First-principles data

| Crystal | System | Method | Remark | Log10 of the net rate per site in s⁻¹, ignoring competing reactions (150 °C) | Log10 of the net rate per site in s⁻¹, ignoring competing reactions (250 °C) | Log10 of the net rate per site in s⁻¹, ignoring competing reactions (350 °C) |
|---|---|---|---|---|---|---|
| amorphous SiO2 with 4.1 OH/nm² | reaction O-H* + HfCl4 → O-HfCl3* + HCl at a full inhibitor layer of 1,2,4-triazole (bound by triazole + OH* → C2H2N3* + H2O; 3.4 per nm²), less one molecule per cell,, in-plane cell area 1.45 nm², pressure of the gas 10 Pa | transition-state theory on r2SCAN+rVV10 | not checked against measurements; one patch of a glass that a learned potential made; the slab has a lower form; with estimated vibrations | 3.7 | 4.1 | 4.1 |